{"formula": "tetragonal MgPb4SSe4", "sg": "I4/m", "case": "+1% (001) biaxial strain", "xc": "r2SCAN", "V/N [Å³/atom]": 27.8}
{"formula": "Ti2FeCo2", "sg": "Immm", "xc": "SevenNet-l3i5 (machine-learned potential)", "V/N [Å³/atom]": 13.6}
{"formula": "trigonal Pb3MnBi2O9", "sg": "P-3m1", "xc": "r2SCAN", "V/N [Å³/atom]": 14.3}
{"formula": "rhombohedral Na4Co3IrTe8", "sg": "R-3m", "xc": "r2SCAN", "V/N [Å³/atom]": 28.4}